VCo3 (space group P63/mmc), -2% biaxial strain in the (10-10) plane
functional: MEAM (force field)
energy relative to the unstrained cell: 8.334 meV/atom
mean in-plane stress, positive in tension: -6.099 GPa

SrPb5Te6 (space group C2/m), +3% biaxial strain in the (001) plane, other dimensions held
functional: PBEsol
energy relative to the unstrained cell: 16.73 meV/atom
mean in-plane stress, positive in tension: 2.483 GPa

Co2Ru4Ni6Cu3 (space group C2/m), -0.75% uniaxial strain along [010]
functional: PET-OMat-S (machine-learned potential)
energy relative to the unstrained cell: 0.549 meV/atom
uniaxial stress, positive in tension: -1.999 GPa

Cs2TcF6 (space group P-3m1), +0.75% shear strain between [1-100] and [0001]
functional: r2SCAN
energy relative to the unstrained cell: 0.060 meV/atom
shear stress: 0.108 GPa

H5NCl2 (space group Imm2), +3.6% shear strain between [010] and [001]
functional: rev-vdW-DF2
energy relative to the unstrained cell: 0.155 meV/atom
shear stress: 0.091 GPa

Cd3ZnS3Te (space group P3m1), +2% uniaxial strain along [11-20], other dimensions held
functional: N12
energy relative to the unstrained cell: 1.510 meV/atom
uniaxial stress, positive in tension: 1.401 GPa

Mn2Ga3 (space group P-3m1), -2.4% biaxial strain in the (0001) plane
functional: PET-OMat-S (machine-learned potential)
energy relative to the unstrained cell: 12.40 meV/atom
mean in-plane stress, positive in tension: -5.598 GPa

Li4NCl (space group R-3m), +3% biaxial strain in the (10-10) plane, other dimensions held
functional: PET-OMat-S+D3(BJ) (machine-learned potential)
energy relative to the unstrained cell: 6.848 meV/atom
mean in-plane stress, positive in tension: 2.922 GPa

FePd4Ni4 (space group C2/m), +1% biaxial strain in the (100) plane
functional: SevenNet-l3i5 (machine-learned potential)
energy relative to the unstrained cell: 2.465 meV/atom
mean in-plane stress, positive in tension: 3.022 GPa

V2MoSn (space group Ama2), -1.5% biaxial strain in the (010) plane
functional: PET-OMat-S (machine-learned potential)
energy relative to the unstrained cell: 6.063 meV/atom
mean in-plane stress, positive in tension: -4.095 GPa

M'-lutetium tantalate (space group P2/c), +2% biaxial strain in the (100) plane, other dimensions held
functional: PET-MAD-S 1.6 (machine-learned potential)
energy relative to the unstrained cell: 8.576 meV/atom
mean in-plane stress, positive in tension: 5.372 GPa

Ba2La2O5 (space group P21/c), -0.75% biaxial strain in the (001) plane
functional: r2SCAN
energy relative to the unstrained cell: 1.038 meV/atom
mean in-plane stress, positive in tension: -1.075 GPa

U2CoS5 (space group C2/c), +4.5% biaxial strain in the (001) plane, other dimensions held
functional: PET-OMat-S (machine-learned potential)
energy relative to the unstrained cell: 32.37 meV/atom
mean in-plane stress, positive in tension: 5.366 GPa

AlB2-type TiB2 (space group P6/mmm), +2.4% uniaxial strain along [11-20]
functional: PET-OMat-S (machine-learned potential)
energy relative to the unstrained cell: 8.771 meV/atom
uniaxial stress, positive in tension: 13.68 GPa

ordered Ge0.5Si0.5O2 (space group P-421m), -1.6% biaxial strain in the (100) plane
functional: PBEsol
energy relative to the unstrained cell: 6.908 meV/atom
mean in-plane stress, positive in tension: -7.696 GPa

La6CoSn2 (space group P-62m), -0.75% biaxial strain in the (0001) plane
functional: PET-OMat-S (machine-learned potential)
energy relative to the unstrained cell: 0.402 meV/atom
mean in-plane stress, positive in tension: -0.311 GPa

ordered Zr0.25Ti0.75Se3 (space group Cm), +0.5% uniaxial strain along [100]
functional: r²SCAN+D3(BJ)
energy relative to the unstrained cell: 0.122 meV/atom
uniaxial stress, positive in tension: 0.436 GPa

Sc8BiSbTe6 (space group Fmm2), -1% uniaxial strain along [010]
functional: SevenNet-0 (machine-learned potential)
energy relative to the unstrained cell: 0.481 meV/atom
uniaxial stress, positive in tension: -0.587 GPa

Cd3MgS2Se2 (space group Cmmm), +1% uniaxial strain along [010], other dimensions held
functional: LDA
energy relative to the unstrained cell: 0.719 meV/atom
uniaxial stress, positive in tension: 1.385 GPa

RbKMoCl4Br2 (space group C2), +1.2% uniaxial strain along [001]
functional: MACE-MPA-0 (machine-learned potential)
energy relative to the unstrained cell: 0.189 meV/atom
uniaxial stress, positive in tension: 0.150 GPa

Ti3SnO8 (space group P2), +0.75% uniaxial strain along [100]
functional: rigid-ion Morse (force field)
energy relative to the unstrained cell: 0.485 meV/atom
uniaxial stress, positive in tension: 1.931 GPa

Sc5Ag4Zn (space group P4/mmm), -1.5% uniaxial strain along [110]
functional: HSE06
remark: doubtful
energy relative to the unstrained cell: 1.005 meV/atom

ordered Cd0.25Hg0.75Te (space group I-42m), -2% biaxial strain in the (100) plane
functional: Stillinger-Weber (force field)
energy relative to the unstrained cell: 4.512 meV/atom
mean in-plane stress, positive in tension: -1.084 GPa

Mg3TiRh4 (space group P4/mmm), +3.6% uniaxial strain along [001]
functional: r²SCAN-L
remark: doubtful
energy relative to the unstrained cell: 6.329 meV/atom